DFT results

With HSE06-D3(BJ)//r2SCAN+rVV10, we obtain for the reaction SnH4(g) → SnH3* + H* (dissociative adsorption) at the two atoms of one dimer (bare Ge and bare Ge) on 2×1-reconstructed Si(001), otherwise H-terminated (2.36 nm² cell) (remark: not checked against measurements) an E<sub>ads</sub> before reaction (negative = bound) of -0.61 eV and a reaction energy from separated reactants to product of -2.32 eV.
Calculations on the reaction SnH4(g) → SnH3* + H* (dissociative adsorption) at two top atoms that surface each other across a trough (bare Si and bare Si) on H-terminated Si(110) except at the reaction site (1.25 nm² cell) with r2SCAN+rVV10 (remark: not checked against measurements) yield an E<sub>ads</sub> before reaction (negative = bound) of -0.22 eV and a reaction energy from separated reactants to product of -2.70 eV.
Calculations on the reaction OH* + EtSH → SEt* + H2O (surface group's replacement) on hydroxylated bixbyite Y2O3(111), with 3.1 bridging OH per nm² (1.94 nm² cell) with r2SCAN+rVV10 (remark: not checked against measurements) yield an E<sub>ads</sub> before reaction (negative = bound) of -0.83 eV.
With RPBE//r2SCAN+rVV10, we obtain for the reaction SiF4(g) → SiF3* + F* (dissociative adsorption) at two neighbouring atoms of a step's edge (bare C and bare C) on otherwise H-covered 4H-SiC(0001) with bilayer steps (2.62 nm² cell) (remark: not checked against measurements) an E<sub>ads</sub> before reaction (negative = bound) of 0.14 eV and a reaction energy from separated reactants to product of -0.03 eV.
With RPBE//r2SCAN+rVV10, we obtain for the etch step (*O)2SiF2 + HBr(g) → (*O)SiBrF2 + *OH (HBr breaking the Si-O back bond) on α-quartz SiO<sub>2</sub>(0001) surface with 9.7 geminal OH groups per nm² (1.44 nm² cell) (remark: not checked against measurements) an adsorption energy E<sub>ads</sub> before reaction (negative = exothermic) of -0.13 eV, a product energy relative to the separated reactants of 1.21 eV and a reaction energy from separated reactants to product at the most favorable site found of 0.75 eV.
Calculations on the reaction N-H* + Hf(NMe2)4 → N-Hf(NMe2)3* + HNMe2 (first ligand exchange) on GaN(10-10), with one NH2 on each top Ga and one H on each top N (0.99 nm² cell) with rev-vdW-DF2//r2SCAN+rVV10 (remark: not checked against measurements) yield an E<sub>ads</sub> before reaction (negative = bound) of -0.89 eV, a reaction energy from separated reactants to separated products of -0.57 eV, a reaction energy for the lowest-energy site found, between separated reactants and separated products of -0.66 eV, a reaction energy from separated reactants to adsorbed products, before desorption of -0.70 eV and a ΔE<sub>des</sub> of the gaseous product of 0.13 eV.
Calculations on the reaction GeH4(g) → GeH3* + H* (dissociative adsorption) at the two atoms of one dimer (bare Ge and bare Ge) on Ge<sub>0.875</sub>Sn<sub>0.125</sub> (001) 2x1, clean, fully strained to Ge, in-plane strain −1.9% (2.56 nm² cell) with HSE06-D3(BJ)//r2SCAN+rVV10 (remark: not checked against measurements; one random arrangement of the alloy) yield an E<sub>ads</sub> before reaction (negative = bound) of -0.49 eV and a reaction energy from separated reactants to product of -1.70 eV.
Calculations on the reaction SiCl2(g) + H* → SiHCl2* (insertion in a surface bond) at a surface Si atom on hydrogen-terminated Si(001)-2×1 surface with one phosphorus atom just beneath the reaction site (2.36 nm² cell) with rev-vdW-DF2//r2SCAN+rVV10 (remark: not checked against measurements) yield an E<sub>ads</sub> before reaction (negative = bound) of -0.53 eV.